| crystal | space group | system | theory | remark | result |
|---|---|---|---|---|---|
| the reaction Co(CO)3(NO)* → Co(CO)2(NO)* + CO* on Co/Si-terminated CoSi(100) precovered with 5.1 CH3 per nm² | - | 1.17 nm² cell | harmonic transition-state theory on r2SCAN+rVV10//rev-vdW-DF2 | the same calculation in rev-vdW-DF2 missed its lab check on clean surfaces' barriers; the surface itself rearranges; the layer rearranges into a higher form than its reference, and a lower one may exist; an adsorbed state may be short-lived; the barrier may be too high, as the path starts above the reactants' lowest state; the slab's lower magnetic state isn't used; may be too fast, as any rise to the separated fragments isn't counted | log10 k_fwd (s⁻¹) at 200 °C 0.3; log10 k_fwd (s⁻¹) at 300 °C 2.4; log10 k_fwd (s⁻¹) at 400 °C 3.9 |
| α-cristobalite SiO2(101) with 4.9 single silanols per nm² | - | reaction O-GaMe2* + AcOH → O-GaMe(OAc)* + CH4 (co-reactant's ligand exchange; following O-H* + GaMe3 → O-GaMe2* + CH4; the grafted Ga is bonded to one O and one OH of the surface), 1.63 nm² cell | HSE06-D3(BJ)//r2SCAN+rVV10 with a CCSD(T) cluster correction | r2SCAN+rVV10 missed its lab check on barriers | activation energy from the adsorbed state 0.88 eV; TS energy relative to isolated reactants -0.08 eV; reverse activation barrier E_a,r with respect to the adsorbed products 1.11 eV |
| gas-phase dissociative electron attachment e⁻ + BCl2(OPh) → BCl(OPh) + Cl⁻ | - | - | CCSD(T)//ωB97X-D3(BJ) | not checked against measurements | minimum energy thermochemically required for the reaction at 0 K 1.61 eV |
| [HfCl3(H2O)4]⁺ cation in water | - | pentagonal bipyramidal, singlet | ωB97M-V/SMD//B3LYP-D4 with no outer waters | - | lowest Hf–Cl Wiberg bond index 0.79; max. WBI(Hf–Cl) 0.80; lowest Wiberg index between hafnium and an aqua ligand 0.36; Hf–H₂O Wiberg bond order (highest value) 0.43 |
| reaction H2O* + O* → 2 OH* on Ru/Si-terminated CsCl-type RuSi(110) precovered with 14.4 Si per nm² | - | 0.97 nm² cell | harmonic transition-state theory on rev-vdW-DF2 | this method missed its lab check on clean surfaces' barriers; the surface itself rearranges; an adsorbed state may be short-lived | log10 of the reverse reaction rate per site in s⁻¹ at unit coverages and 300 °C 6.2 |
| single silver adatom at the B-type step edge, with its triangular microfacet, on iridium (111) | - | - | transition-state theory on PBEsol with r2SCAN+rVV10's prefactor | the same calculation in r2SCAN+rVV10 missed its lab check on barriers | hop frequency per pathway on the terrace at 25 °C 1.3e+10 s⁻¹; hop frequency per pathway on the terrace at 100 °C 3.3e+10 s⁻¹ |
| h-boron nitride | #194 | nitrogen on the boron site, at the measured lattice, charge -1, spin 1/2, about Cs symmetry, nucleus: B with 3 N at 1.42 to 1.45 Å, 5.25 Å from the atom with the most spin, mean of 2 alike | hybrid DFT (HSE06) | a lower, rearranged state exists; in a test radical the isotropic part was over 25% off the all-electron value | ¹¹B isotropic HFCC 0.85 MHz; dipolar hyperfine coupling T of ¹¹B (A∥ = a_iso + 2T) 0.24 MHz |
| aqueous conversion of [Cu(C5H10NO2S)(H2O)3]⁺ (octahedral, doublet, ligand bound by 1 amine N, 1 carboxyl O and 1 thioether S) to [Cu(C5H10NO2S)(H2O)2]⁺ (square pyramidal, doublet, ligand bound by 1 amine N, 1 carboxyl O and 1 thioether S) | - | balanced by liquid water; ligand, in any protonation state: L-methioninate | PBE0-D3(BJ)/SMD//B3LYP-D4 with no outer waters | not checked against measurements | standard Gibbs energy change at 25 °C -3.8 kJ mol⁻¹ |